HSE06 gives YIrCoO6 in P312 (remark: not the ground state) a cell volume per atom of 11.6 Å3/atom.